Calculations on tetragonal ordered BaI<sub>0.5</sub>Br<sub>1.5</sub> [P-4m2] with RPA@r2SCAN yield an E<sub>mix</sub> (ref. BaI<sub>2</sub> and BaBr<sub>2</sub>, both Fm-3m) of 20.46 meV/atom.